Within r²SCAN, a (110)-oriented surface of Sr₂Ir (Fm-3m) is found to have a surface formation energy of 0.63 J/m^2.